Calculated properties

With r²SCAN, we obtain for Sr2PbTiO6 [P21/c] a magnetic moment of 0.00 μ_B/atom.